{"compound": "CdI2-type vanadium diiodide", "system": "+3% [1-100] uniaxial strain", "method": "r²SCAN+rVV10", "volume per atom [Å3/atom]": 32.7}